compound	space group	functional	result
trigonal La2YSe3	P-3m1	r2SCAN+rVV10	(ρλ)_max (worst transport axis) 14.3 ×10⁻¹⁶ Ω m²
Sr2Cu2ZnO2S2	I4/mmm	DFT-r2SCAN	Cu quadrupolar coupling magnitude 3.38 MHz; highest NQR transition frequency for Cu 1.69 MHz; V_zz(Zn) 17.1 ×10²¹ V/m²; η_Q(Zn) 0.00; Zn quadrupolar coupling magnitude 50.4 MHz; highest NQR transition frequency for Zn 15.1 MHz
monoclinic Ca3Cu2Ge4	C2/m	DFT-r2SCAN	ΔH_f -0.57 eV atom⁻¹
CaBiO2F	P21/m	DFT-r2SCAN	elastic modulus c11 79.8 GPa; elastic modulus c12 52.5 GPa; elastic modulus c13 29.2 GPa; elastic modulus c22 108 GPa; elastic modulus c23 52.7 GPa; elastic modulus c33 86.5 GPa